Q: What does the Boltzmann equation for a metal (on r²SCAN's electron-phonon coupling, with PBEsol's spin-orbit correction) give for orthorhombic ScPtZn (Cmcm, No. 63)?
A: The electronic mean free path ℓ at T = 300 K from r²SCAN, with any spin–orbit coupling correction included is 9.3 nm, the phonon-limited electrical resistivity at 300 K (r2SCAN, including any spin-orbit correction) is 17.63 uOhm cm, the r2SCAN square-wire resistivity ρ (w = 8 nm, T = 300 K, any SOC correction included) is 23.1 uOhm cm, the electron mean free time in the Drude model at 300 K is 13.7 fs, the r2SCAN electrical resistivity anisotropy ratio (max/min, including any SOC correction) is 2.61 and the electrical resistivity due to phonon scattering at 300 K in the direction of highest conductivity (r²SCAN plus any spin-orbit coupling correction) is 11.43 uOhm cm.

Task: estimate the r²SCAN, for the best-conducting or the mean polarisation result for orthorhombic Ti3MoGa2 (Cmmm, No. 65) (remark: above a zero of ε1 at 0.27 eV that is too damped to count).
Answer: lowest plasmon energy (best-conducting or mean polarization) 18.10 eV

Q: What does optB86b-vdW give for PbFCl-type calcium hydride bromide?
A: The net magnetic moment μ is 0.00 Bohr magnetons per atom.

Q: What does DFT (PBEsol) give for trigonal Cr2C (dichromium carbide) (P-31m, No. 162)?
A: The enthalpy of formation is -0.14 eV atom⁻¹.

Q: What does r2SCAN meta-GGA give for trigonal Mg2InN (P-3m1, No. 164)?
A: The average volume per atom is 16.2 Å3/atom.

Q: What does r2SCAN meta-GGA give for monoclinic Sc3InS6 (C2, No. 5) (temperature: 300)?
A: The κ_L along the highest-κ direction at 300 K (r2SCAN, BTE) is 2.52 W/(m·K), the average LTC at 300 K excluding isotope scattering, from r2SCAN Boltzmann transport calculations is 2.05 W/(m·K), the Γ_4ph/Γ_total of heat-carrying phonons at 300 K (r2SCAN, BTE) is 5.9 %, the κ-weighted median phonon MFP (r2SCAN, BTE, 300 K) is 49.5 nm, the κ_ph,a (300 K, r2SCAN BTE) is 2.03 W/(m·K) and the b-axis lattice thermal conductivity at 300 K from the Boltzmann transport equation with r2SCAN is 1.60 W/(m·K).

Q: What does B3LYP give for cubic potassium metaniobate?
A: The computed smallest valence-to-conduction band separation at the same k-point is 3.85 eV, the computed E_g^SOC is 3.12 eV, the crystallographic density D_x is 4.62 g/cm^3 and the energy above the convex hull of competing phases is 18 meV per atom.
In experiments on it, the density is 4.634 g/cm³ (cubic perovskite, calculated from crystal structure).

Q: What does r2SCAN meta-GGA give for hexagonal Lu2InC (P63/mmc, No. 194)?
A: The enthalpy of formation is -0.59 eV atom⁻¹.

Task: estimate the HSE06, on the structure from r²SCAN+U result for monoclinic CaV3O8 (P21/m, No. 11).
Answer: high-frequency relative permittivity 4.45

Q: What does evGW0 from r²SCAN give for orthorhombic calcium hafnium oxide (Pnma, No. 62)?
A: The minimum vertical QP gap in eigenvalue-only self-consistent GW with fixed W (evGW0) is 7.23 eV.

Task: estimate the r2SCAN meta-GGA result for orthorhombic Mg2TaN3 (Cmc21, No. 36) (remark: without LO-TO splitting).
Answer: highest Γ-point phonon frequency 860 cm^-1

Task: estimate the r²SCAN+rVV10 result for a (123) slab of orthorhombic HfTa5Mo6 (Immm, No. 71).
Answer: workfunction 4.73 eV

Q: What does phonons at Γ and the response to a field (r²SCAN+rVV10) give for cubic Cd3BeTe4 (P-43m, No. 215)?
A: The relative permittivity ε_r (static, AMSET input) is 10.2 and the effective polar optical phonon energy is 21 meV.

Q: What does HSE06 hybrid DFT give for orthorhombic SrY2S4 (Pnma, No. 62) (temperature: 300)?
A: The largest eigenvalue of the κ_l tensor at 300 K (HSE06 + BTE) is 3.57 W/(m·K), the Tr(κ_L)/3 of the isotope-pure crystal at 300 K from the phonon Boltzmann equation with HSE06 is 2.27 W/(m·K), the HSE06-BTE ratio of four-phonon to total scattering for heat-conducting modes at T = 300 K is 12.4 %, the Λ_50 at 300 K (phonon BTE, HSE06) is 22.9 nm, the κ_L along a at 300 K (HSE06, BTE) is 1.34 W/(m·K) and the bb component of the lattice thermal conductivity tensor at 300 K (BTE with HSE06 force constants) is 3.57 W/(m·K).

Q: What does HSE06, on the structure from r²SCAN give for BaMnTeO6 (P312)?
A: The high-frequency relative permittivity is 3.80.

Q: What does r²SCAN+U give for monoclinic VB2O4 (C2/c, No. 15)?
A: The crystallographic density D_x is 4.04 g/cm^3 and the energy above the convex hull of competing phases is -21 meV per atom.

Task: estimate the r2SCAN meta-GGA result for monoclinic Pt5Ge (C2/m, No. 12).
Answer: enthalpy of formation -0.20 eV atom⁻¹

Q: What does HSE06+D3 give for 4H-SnSe2 (P63mc)?
A: The computed band gap is 0.91 eV.
As measured, SnSe2 (P-3m1) has a band gap of 1.03 eV (n-type).

Task: estimate the r²SCAN+rVV10 result for Y6C2N (C2/m).
Answer: computed band gap 0.00 eV

Task: estimate the r2SCAN meta-GGA result for BeZnSi2P4 (I-4).
Answer: κ_L along the highest-κ direction at 300 K (r2SCAN, BTE) 40.38 W/(m·K)

Q: What does r²SCAN, on the structure from r²SCANh, of the electrons alone, at long wavelengths give for monoclinic InGa2Te3 (C2/m, No. 12)?
A: The r2SCAN refractive index is 2.800 and the r2SCAN birefringence is 0.482.

Q: What does r²SCAN+rVV10 give for a (001) slab of monoclinic MgSc4S7 (Cm, No. 8) (remark: may be polar)?
A: The surface energy σ is 0.82 J/m^2.

Q: What does HSE06 hybrid DFT give for La2O2Te (I4/mmm)?
A: The net magnetic moment μ is 0.00 Bohr magnetons per atom.

Q: What does r²SCANh give for CaBiTaO5 (P21) (remark: without LO-TO splitting)?
A: The highest Γ-point phonon frequency is 861 cm^-1.

Task: estimate the r2SCAN meta-GGA result for Hf3ZnSi3 (C2/m).
Answer: net magnetic moment μ 0.00 Bohr magnetons per atom

Task: estimate the r2SCAN meta-GGA result for TbS (Fm-3m).
Answer: r2SCAN square-wire resistivity ρ (w = 8 nm, T = 300 K, any SOC correction included) 30.8 uOhm cm, electron mean free time in the Drude model at 300 K 4.49 fs, electrical resistivity due to phonon scattering at 77 K in the Ziman approximation, using r2SCAN with any correction for spin-orbit interaction 4.32 uOhm cm, r2SCAN plasma frequency 7.06 eV, temperature coefficient of the phonon-limited resistivity at 300 K (r2SCAN, with any spin-orbit correction) 0.351 % per K and r2SCAN electrical resistivity anisotropy ratio (max/min, including any SOC correction) 1.00

Q: What does HSE06 hybrid DFT give for tetragonal LaZnPO (P4/nmm, No. 129)?
A: The average volume per atom is 18.2 Å3/atom.

Q: What does r2SCAN meta-GGA give for Ba3Pt4As4 (Immm)?
A: The 1/α at 30.4 nm (TDDFT) is 22.9 nm, the 1/α at 58.4 nm (TDDFT) is 7.2 nm, the R(30.4 nm) from TDDFT is 0.67 % and the R(58.4 nm) from TDDFT is 12.0 %.

Q: What does r²SCAN+D4 give for triclinic GaS2 (P-1, No. 2)?
A: The net magnetic moment μ is 0.00 Bohr magnetons per atom.

Q: What does r²SCAN+U give for rhombohedral VSiO3 (R-3, No. 148)?
A: The site magnetic moment (max.) is 2.13 Bohr magnetons, the net magnetization is 0.00 T and the E(lowest non-FM order) − E(FM) is -340 meV per magnetic atom.

Q: What does r²SCAN+rVV10 with independent particles and HSE06's gap give for tetragonal Al2SbAs (I-42d, No. 122)?
A: The spread in the absorption edge across light polarizations is 0.05 eV, the ion-clamped dielectric constant within the independent-particle approximation (IPA) is 9.12 and the abs. coeff. (589 nm) is 0.00 per μm.

Task: estimate the r²SCAN+U result for monoclinic V12O29 (C2/m, No. 12).
Answer: shear elastic modulus 43 GPa and modulus of elasticity 111 GPa